First-principles data

compound; case; method; remark; zero-point-exclusive overall barrier height [eV]
inward migration of nitrogen at the Al/Ni-terminated (110) surface of NiAl; N areal density 1.4 nm⁻², from the energetically preferred site in the top 2.15 Å to that 2.15–4.3 Å below the surface; BEEF-vdW on rescaled rev-vdW-DF2 geometries; not checked against measurements; 0.98